Crystal; Symmetry; Functional; Permittivity at 633 nm (ε1); Permittivity at 633 nm (ε2)
RbCuTiSe2S; No. 63; r²SCAN; 0.42; 8.8
Pd6BiTe; P4/mmm; r²SCAN; -5.8; 31
V6Mo5Ir; No. 71; r²SCAN; -2.7; 31
HfZr2O; No. 52; r²SCAN; 3.7; 20
Ta4Au2CN; No. 164; r²SCAN; 1.3; 23
CsSnI4; No. 63; r2SCAN+rVV10; 5.2; 1.3
YCu6Zn6; No. 71; r²SCAN; -16; 13
CaZr2Pd9; No. 123; r²SCAN; 25; 36
Ca3NiGe3; No. 12; r²SCAN; 8.0; 15
HfPd5; No. 12; r²SCAN; 2.3; 23
Mg3Ag4; No. 148; r²SCAN; -12; 7.7
La2PSe; No. 166; r2SCAN+rVV10; 4.6; 0.92
La3HfN4; Cmmm; r²SCAN; 4.7; 2.8
Cu5Zn2Ge; No. 139; r²SCAN; -14; 14
Nb2WRh; No. 123; r²SCAN; -11; 39
Sc8RhPd2; C2/m; r²SCAN; -0.85; 16
Tb2Ni2Al; No. 71; r²SCAN; -1.3; 19
Ba2PtAu; No. 225; r²SCAN; 9.9; 6.6
VFeBeGa; No. 216; r²SCAN; 7.3; 22
Sc3PtGaAl2Ge2; No. 38; r²SCAN; 11; 21
SrNi5Sb3; No. 63; r²SCAN; -5.3; 15
Rh2AuZn8; C2/m; r²SCAN; -5.0; 18
MgPd3; No. 59; r²SCAN; -4.2; 20
CaPd2Ga2; No. 139; r²SCAN; -13; 12